Simulation summary

| Formula | Space group | Case | Method | Remark | Result |
|---|---|---|---|---|---|
| La2Pt3PdSn2 | P3m1, trigonal | - | MACE-MPA-0 (machine-learned potential) | - | lowest optical phonon at the zone centre (negative if imaginary) 46.23 cm⁻¹ |
| Ba2UMnO6 | Fm-3m, cubic | W-on-U substitution, substituted fraction x = 1/4 | HISS | doubtful | calculated widest gap near the Fermi level 2.107 eV |
| ordered Y2NBr2.5Cl0.5 | Cm, monoclinic | - | SevenNet-l3i5+D3(BJ) (machine-learned potential) | - | formation energy -2.1 eV per atom |
| LaScO3 | P-6m2 | (11-20) surface, 8.9 Å film | r2SCAN meta-GGA | - | ionization potential 4.9 eV |
| scheelite-type YVO4 | I4_1/a, tetragonal | Ti-on-vanadium substitution, substituted fraction x = 1/4 | r2SCAN meta-GGA | - | net spin moment of the cell 1 μB; largest spin moment on one atom 0.189 μB |
| TiMo3Te8 | Cm, monoclinic | Cl-on-Te substitution (site 1 of 4), substituted fraction x = 1/16 | DFT-LDA | doubtful: it includes the strain energy of another functional's geometry | substitution energy -1.7 eV |
| BaPtZnIn(11-20) slab | R3m, rhombohedral | thickness t = 6.7 Å | r2SCAN meta-GGA | - | density of states within about 0.2 eV of the Fermi level 0.421 states/eV per atom |
| L12 Pt3Ag | - | Zn-on-Pt substitution, substituted fraction x = 1/24 | HSEsol | - | density of states within about 0.4 eV of the Fermi level 0.544 states/eV per atom |
| Cs3SnBi3 | P1 | - | DFT (PBEsol) | doubtful: it relaxed to a cell whose proportions differ from the given one's by over 8% | volume 46 Å³ per atom |
| Cs2SrMgBi2 | P-4m2 | Al substituting for Mg, 1 in 4 | r2SCAN meta-GGA | - | lattice constant a 5.408 Å; lattice constant c 9.147 Å; mean distance from the doped site to its 4 nearest neighbours 3.221 Å; change in volume per atom 0.269 % |
| Sr2HfPbO6 | P2_1/c, monoclinic | - | DFT (PBEsol) | without LO-TO splitting | highest zone-center phonon frequency 704 cm⁻¹ |
| Mg8Au3Sn2 | Cmmm | (010) surface, 6.8 Å film | r2SCAN meta-GGA | - | work function 4.5 eV |